formula & symmetry & case & method & electron effective mass [m_e] \\
\hline
WSSe & P-6m2, no. 187 & -1% (0001) biaxial strain & PBE+D3(BJ) & 0.45 \\